PBEsol+DMFT gives V substituting for Si (site 1 of 3) in SiGe [P63mc] (1 in 18) a largest paramagnetic-state d-shell local moment at long times of 2.809 Bohr magnetons and a max. instantaneous d moment of 3.149 Bohr magnetons.
PBEsol+DMFT gives hexagonal FeGe a largest paramagnetic-state d-shell local moment at long times of 1.014 Bohr magnetons and a max. instantaneous d moment of 1.915 Bohr magnetons.
PBEsol+DMFT gives V2Mn3CoSi2 [R3m] a largest paramagnetic-state d-shell local moment at long times of 0.105 Bohr magnetons, a max. instantaneous d moment of 1.807 Bohr magnetons and a quasiparticle mass enhancement 1/Z of 1.262.
PBEsol+DMFT gives Fe$_{3}$Co$_{5}$Ni$_{2}$ [Cm] a largest paramagnetic-state d-shell local moment at long times of 1.495 Bohr magnetons, a max. instantaneous d moment of 2.250 Bohr magnetons and a quasiparticle mass enhancement 1/Z of 2.322.
PBEsol+DMFT predicts that Te$_{Ni}$[0] in NiTeO$_{2}$ [R$\bar{3}$m] (32-atom cell) has a largest paramagnetic-state d-shell local moment at long times of 1.871 Bohr magnetons and a max. instantaneous d moment of 1.909 Bohr magnetons.
PBEsol+DMFT predicts that Ru$_{Ag}$ in AgAlO$_{2}$ [Pna2$_{1}$] (1 in 8) has a largest paramagnetic-state d-shell local moment at long times of 2.779 Bohr magnetons and a max. instantaneous d moment of 2.829 Bohr magnetons.
PBEsol+DMFT predicts that the (101) surface of PdSe [P42/mmc] (6.3 Å film) has a largest paramagnetic-state d-shell local moment at long times of 0.026 Bohr magnetons and a max. instantaneous d moment of 0.861 Bohr magnetons.
PBEsol+DMFT predicts that V$_{O}$[0] (site 1 of 2) in FeZnSn$_{2}$O$_{6}$ [R3] (40-atom cell) has a largest paramagnetic-state d-shell local moment at long times of 3.866 Bohr magnetons and a max. instantaneous d moment of 3.884 Bohr magnetons.
PBEsol+DMFT predicts that a MnNi$_{3}$(100) slab [I4/mmm] (5.3 Å film) has a largest paramagnetic-state d-shell local moment at long times of 3.838 Bohr magnetons and a max. instantaneous d moment of 3.932 Bohr magnetons.
PBEsol+DMFT gives a neutral Co-on-Ge antisite in Co7Ge [Pmm2] (32-atom cell) a largest paramagnetic-state d-shell local moment at long times of 0.739 Bohr magnetons and a max. instantaneous d moment of 1.620 Bohr magnetons.
PBEsol+DMFT gives a Co$_{3}$Pd(10$\bar{1}$0) slab [P6$_{3}$/mmc] (8.9 Å film) a largest paramagnetic-state d-shell local moment at long times of 1.555 Bohr magnetons, a max. instantaneous d moment of 1.870 Bohr magnetons and a quasiparticle mass enhancement 1/Z of 4.013.
PBEsol+DMFT gives ordered Ta$_{0.5}$Nb$_{0.5}$S$_{2}$ [I4$_{1}$md] a largest paramagnetic-state d-shell local moment at long times of 0.227 Bohr magnetons, a max. instantaneous d moment of 1.697 Bohr magnetons and a quasiparticle mass enhancement 1/Z of 1.108.